DFT results

crystal & space group & case & functional & remark & ionization potential [eV] \\
\hline
YGaSe$_2$(11-20) & R-3m & d$_{slab}$ = 6.0 Å & r²SCAN & - & 4.12 \\
Y$_4$Ga$_2$O(100) & I4/mmm & d$_{slab}$ = 4.5 Å & r2SCAN+D3(BJ) & - & 2.66 \\
CaBe$_2$N$_2$(100) & I4/mcm & d$_{slab}$ = 8.3 Å & r²SCAN & - & 5.10 \\
MgCd$_3$S$_3$Se(010) & Cm & d$_{slab}$ = 4.1 Å & HSE & - & 6.73 \\
Pb$_2$CdO$_2$Cl$_2$ & C2/m & 2D slab, 1-layer & HSE & - & 6.62 \\
In$_2$Ga$_4$Te$_3$S$_3$ & Cm & 2D slab, 2 ML & HSE06+D3(BJ) & doubtful & 6.05 \\
InSbSe & Cm & 2D slab, 2 ML & HSE06+D3 & doubtful & 5.13 \\
MgCd$_2$SSe$_2$(11-20) & P3m1 & d$_{slab}$ = 3.9 Å & HISS+SOC & - & 6.79 \\
YScN$_2$(110) & I4$_1$/amd & d$_{slab}$ = 9.9 Å & AM05 & - & 2.78 \\
BaIrGeO$_6$(11-20) & P312 & d$_{slab}$ = 10.2 Å & r²SCAN & not the ground state & 6.25 \\
KAl$_2$NbO$_6$(001) & C2/c & d$_{slab}$ = 11.3 Å & r²SCAN & - & 5.98 \\
In$_2$TeSe & P-3m1 & 2D slab, 2 ML & LDA & - & 5.60 \\